Simulation summary

Ca3YPt4 (I4/mmm), neutral Y vacancy, 32-atom cell, from the pure elements by PBEsol (remark: doubtful) → formation enthalpy 4.59 eV
Mg$_3$Y$_3$IrCuZn (P3), neutral yttrium-site vacancy, supercell size: 27 atoms, reference: pure elements by MACE-MPA-0 (machine-learned potential) → formation enthalpy 2.74 eV
K$_2$NbSnO$_6$ (Fm$\bar{3}$m), neutral antisite niobium on the tin sublattice, supercell size: 40 atoms, reference: pure elements by WC (remark: doubtful: it includes the strain energy of another functional's geometry) → formation enthalpy -6.06 eV
Y$_2$Sn$_3$Sb (I4$_1$/amd), neutral yttrium-site vacancy, supercell size: 24 atoms, reference: pure elements by PBEsol → formation enthalpy 3.43 eV
TaNbSi$_3$C$_5$ (P3m1), neutral lithium interstitial, supercell size: 40 atoms, reference: pure elements by PBEsol → formation enthalpy 0.50 eV
PtGaSi (F-43m), neutral Ga vacancy, 48-atom cell, from the pure elements by r²SCAN+SOC (remark: doubtful: it includes the strain energy of another functional's geometry) → formation enthalpy 1.51 eV
BaMgSi (Pnma), neutral silicon-site vacancy, supercell size: 24 atoms, reference: pure elements by WC (remark: doubtful: it includes the strain energy of another functional's geometry) → formation enthalpy 2.19 eV
ZrPd$_2$P$_2$ (P$\bar{3}$m1), neutral antisite phosphorus on the palladium sublattice, supercell size: 30 atoms, reference: pure elements by r2SCAN → formation enthalpy 2.01 eV
Ba$_3$NbTi$_2$O$_9$ (P$\bar{3}$m1), neutral antisite niobium on the titanium sublattice, supercell size: 30 atoms, reference: pure elements by PET-MAD-S 1.6 (machine-learned potential) → formation enthalpy 1.58 eV
Y3Sc2In2N7 (Imm2), neutral N vacancy (site 2 of 7), 28-atom cell, from the pure elements by PBEsol → formation enthalpy 2.18 eV
TaW$_2$MoSe$_8$ (P$\bar{6}$m2), neutral lithium interstitial, supercell size: 36 atoms, reference: pure elements by optB88-vdW (remark: doubtful: it includes the strain energy of another functional's geometry) → formation enthalpy -0.33 eV
Cu$_2$CdSnS$_3$Se (Cm), neutral antisite sulfur on the selenium sublattice, supercell size: 32 atoms, reference: pure elements by AM05 (remark: doubtful: it includes the strain energy of another functional's geometry) → formation enthalpy -0.02 eV
CsRb$_3$K$_2$Bi$_2$ (P3m1), neutral antisite cesium on the potassium sublattice (next to 3 Bi, 3 Cs and 3 Rb), supercell size: 32 atoms, reference: pure elements by r2SCAN → formation enthalpy 0.23 eV
Pd$_5$Se$_8$ (I$\bar{4}$m2), neutral interstitial selenium, 26-atom host supercell, Pd-rich regime by PBEsol → formation enthalpy 0.67 eV
La$_2$Ni$_3$GaGe$_4$ (P$\bar{4}$m2), neutral antisite gallium on the lanthanum sublattice, supercell size: 30 atoms, reference: pure elements by PET-OMat-S (machine-learned potential) → formation enthalpy 3.40 eV
SrLaRh$_2$N$_2$ (P$\bar{4}$m2), neutral interstitial nitrogen, supercell size: 24 atoms, reference: pure elements by r²SCAN+D3(BJ)-ATM+SOC → formation enthalpy 1.07 eV
Y$_4$AlS$_3$ (Cmmm), neutral yttrium-site vacancy (next to 2 Al and 4 S), supercell size: 32 atoms, reference: pure elements by r²SCAN+SOC (remark: doubtful: it includes the strain energy of another functional's geometry) → formation enthalpy 2.35 eV
CaRuB (P4/nmm), neutral boron-site vacancy, supercell size: 24 atoms, reference: pure elements by HSE06 (remark: doubtful: it includes the strain energy of another functional's geometry) → formation enthalpy 3.10 eV
Sn$_3$GeSi$_8$ (P3m1), neutral silicon-site vacancy (site 3 of 8), supercell size: 48 atoms, reference: pure elements by r2SCAN (remark: doubtful) → formation enthalpy 1.40 eV
Au$_7$Ag$_5$ (C2/m), neutral silver-site vacancy (next to 4 Ag and 8 Au), 36-atom host supercell, Au-rich regime by PET-OMat-S (machine-learned potential) → formation enthalpy 0.53 eV
SnZrO3 (R-3), neutral O vacancy, 40-atom cell, from the pure elements by MACE-MPA-0 (machine-learned potential) (remark: doubtful: it includes the strain energy of another functional's geometry) → formation enthalpy 4.68 eV
MnAu$_5$Cu (P4/mmm), neutral carbon interstitial, supercell size: 28 atoms, reference: pure elements by PBEsol → formation enthalpy 3.12 eV
MgHfO$_3$ (R$\bar{3}$), neutral interstitial hafnium, supercell size: 40 atoms, reference: pure elements by LDA (remark: doubtful: it includes the strain energy of another functional's geometry) → formation enthalpy 5.29 eV
MnIr$_8$ (I4/mmm), neutral nitrogen interstitial, 27-atom host supercell, Mn-rich regime by HSE06 (remark: doubtful: it includes the strain energy of another functional's geometry) → formation enthalpy 3.14 eV